compound & space group & theory & remark & formation energy [eV per atom] \\
\hline
La2Ru2GeSi & P4mm & optB88-vdW & - & -0.69 \\
Sn9Si & I-4 & optB86b-vdW & - & 0.04 \\
IrNiGeSi & Pmc2_1 & SevenNet-0 (machine-learned potential) & doubtful: it relaxed to a cell whose proportions differ from the given one's by over 8% & -0.47 \\
barium triselenide & P4/mbm & PET-OMat-S+D3(BJ) (machine-learned potential) & - & -1.03 \\
CdZn4Se4Te & Imm2 & HSE06 & - & -0.78 \\
Sn2Sc2Te5 (tin scandium telluride) & P-3m1 & LDA & - & -0.77 \\
Li-Lu-Zn-Ag compound Li3Lu3ZnAg2 & P-6 & GGA-PBEsol & - & -0.15 \\
Hf-Zr-Sn compound HfZrSn & I4mm & PET-OMat-S (machine-learned potential) & - & -0.36 \\
BaLaZn3In & P3m1 & GGA-PBEsol & - & -0.34 \\
SrInO6I & P312 & r²SCAN+D3(BJ)-ATM & - & -1.60 \\
MgSnTe2 (magnesium tin telluride) & R-3m & r²SCAN+rVV10 & - & -0.61 \\
AlNi4Sb (aluminum nickel antimonide) & F-43m & PET-OMat-S (machine-learned potential) & - & -0.09 \\